| compound | system | theory | remark | result |
|---|---|---|---|---|
| free-standing fluorite (Fm-3m) CeO$_{2}$(111) slab with 6 cation layers | 1×2 cell with bare faces: 2 Gd substituted for Ce, 1 V_O, 102 Å² cell, dopant layer = 2nd cation layer from the surface | r²SCAN+rVV10 | not checked against measurements; the k-mesh can miss a band edge; 4f levels left out | ionization potential (IP) at the face nearest the dopants 6.20 eV; ionization energy at the surface far from the dopants 6.63 eV; electron affinity (EA) at the face closest to the dopants 4.22 eV; electron affinity of the far surface 4.65 eV; calculated band gap (counting any surface states) 1.98 eV |
| amorphous In-Ga oxide (In:Ga = 1:5) | O atom (bonded to 4 Ga at 1.83 to 2.23 Å), defect-free, quenched sample 5 | r²SCAN with semicore states | such values missed their lab check; a learned potential made the glass | nuclear quadrupole coupling constant C_Q of ¹⁷O -4.66 MHz |
| interstitial Si near the interface of SiO2 on Si(001) (model 3) | in a-SiO$_{2}$, 0.2 Å from interface 1, bonded to 2 O + 2 Si for q = +2 and 1 O + 2 Si for q = 0 | TASK | one site in one model; one charge is only metastable; the defect moves or rebonds away from this site; its depth differs with its charge; the same calculation in HSE06 missed its lab check | (+2/+1) charge transition level above the Si VBM -1.17 eV; (+1/0) charge transition level above the Si VBM -0.01 eV |
| GaAs | pair made of an As-on-Ga antisite defect and substitutional Be on the Ga site, charge 0, spin 1/2, about Cs symmetry, nucleus: Ga with 4 As at 2.45 to 2.46 Å, 6.13 Å from the atom with the most spin | PBEsol on HSE06 geometries | - | site spin magnetisation (Voronoi-cell integration) 0.008 electrons |
| amorphous In-Ga oxide (In:Ga = 1:2) | O atom (of a hydroxyl; neighbours Ga at 1.96 Å (which has 4 O), Ga at 2.23 Å (5 O), In at 2.38 Å (6 O); H at 0.970 Å; 0.97 Å from the defect) at an O vacancy holding two H (charge +2; as one H on metal and a hydroxyl; the missing O was bonded to 3 Ga; nearest metals Ga at 1.8 Å, Ga at 2.3 Å, Ga at 2.7 Å, Ga at 3.0 Å and Ga at 3.0 Å) | r²SCAN ΔSCF | a learned potential made the glass; without the cell's charged background, about 0.2 eV higher per unit of positive charge | O 1s chemical shift in binding energy, referenced to the average of all O sites in the defect-free film 1.41 eV |
| zirconium diffusion along the CSL heterointerface of Cu(111) and N-terminated TaN(0001) in the WC structure | surface cell ratio 4:3, misorientation 30°, ε1 = -0.6% and ε2 = -0.6% in TaN | RPBE | the same calculation in r2SCAN missed its lab check; an idealized interface; may depend on the cell's width | total activation energy for diffusion along [$\bar{1}$01] 1.57 eV; total activation energy for diffusion along [1$\bar{2}$1] 1.57 eV; minimum activation energy over directions, referenced to bulk diffusion 0.19 eV; activation energy in the easiest direction minus the bulk value, plus the segregation energy -2.99 eV |
| the gas-phase oxidative addition Mo(EtCp)2 + HCl → MoH(EtCp)2Cl | - | ωB97X-D3(BJ) | - | Δ$_{r}$S(298 K, 1 bar) -169.5 J/(mol K); ΔZPVE from reactants to products 17.2 kJ mol⁻¹ |
| clean Ge(100)-p(2×2) surface with asymmetric dimers | S atom (in SH; bonded to H, and to Ge of the surface) of the adsorbed product of the step H2S → SH* + H* (H2S dissociates at a bond to H), surface coverage 0.78 nm⁻² | r²SCAN on r²SCAN+rVV10 geometries | the product may have lower forms | S Bader charge (ground state) -0.37 e; Bader charge on core-ionised S, counting the hole's positive charge -0.25 e; ΔN$_{Bader}$ of the adsorbate (core-hole state minus ground state, overestimates charge transfer) 0.47 |
| a-In–Ga–Zn–O with cation ratio In:Ga:Zn = 1:1:2 | Ga atom (neighbours O at 1.83, 1.86 and 1.88 Å; H at 1.61 Å; nearest metal Ga at 3.05 Å; 1.61 Å from the defect) at an O vacancy holding two H (charge 0; as two H on metals; the missing O was bonded to 1 Ga and 2 Zn; nearest metals Ga at 1.9 Å, Zn at 1.9 Å, Zn at 2.1 Å, Zn at 3.1 Å and Ga at 3.3 Å) | r²SCAN ΔSCF | not checked against measurements; a learned potential made the glass | Ga 2p chemical shift in binding energy, referenced to the average of all Ga sites in the defect-free film 0.12 eV |
| bixbyite In$_{2}$O$_{3}$ | substitutional As on the O site, q = +3, As displaced from the lattice site on relaxation, similar to a vacancy–interstitial complex | r2SCAN meta-GGA | - | on-site spring constant k$_{min}$ of arsenic in the most compliant direction 13.9 eV/Å²; on-site IFC of As (intermediate axis) 19.4 eV/Å²; on-site IFC of As (stiffest axis) 22.6 eV/Å² |
| reaction 3 NiCp(NO)(g) + AlCl3(g) → Ni3Al(s) + 6 C2H2(g) + 3 CO(g) + 3/2 N2(g) + 3 HCl(g) | - | RPBE//rev-vdW-DF2 | this method missed its lab check, putting depositions too far uphill | reaction energy (electronic) 10.22 eV; Gibbs reaction energy at 200 °C, all gases at 1 bar each 2.05 eV; Gibbs reaction energy at 300 °C, all gases at 1 bar each 0.56 eV; Gibbs reaction energy at 400 °C, all gases at 1 bar each -0.95 eV |
| an extra B atom in amorphous Ti35Al15N50 | in one cell, at the highest saddle of the easiest endless path, with nearby atoms N 1.36, Ti 2.14, Ti 2.21, Ti 2.40 Å away, without zero-point energy | RPBE on rescaled r²SCAN geometries | not checked against measurements; the glass itself settled at a saddle, which makes this unsure; for H in metallic glasses such barriers are mostly above the measured ones; a learned potential made the glass | activation energy of permeation per B atom, w.r.t. α-rhombohedral B 2.20 eV |